Simulation summary

Crystal	Theory	Remark	ΔE_seg (reference: most stable solute site in bulk Cu, negative = segregation favored) [eV]
Al diffusion along the Σ17 (410)[001] symmetric tilt grain boundary in fcc Cu	r2SCAN meta-GGA	this method missed its lab check	-0.16